Computed values

Q: What does DFT-r2SCAN give for orthorhombic Nb$_{15}$V (space group Cmmm) (under +4.5% shear between [001] and [100])?
A: The nearest-neighbor distance averaged over all atoms is 2.772 Å, the shortest V–neighbor distance in the first coordination shell is 2.735 Å and the maximum distance from V to its first-shell neighbors is 2.851 Å.

Q: What does DFT-r2SCAN give for monoclinic Cs$_{2}$PbZn$_{2}$S$_{4}$ (space group C2/m) (under biaxial strain of +1.6% in the (001) plane, other dimensions fixed)?
A: The nearest-neighbor distance averaged over all atoms is 2.672 Å, the shortest Pb–neighbor distance in the first coordination shell is 2.967 Å and the maximum distance from Pb to its first-shell neighbors is 3.133 Å.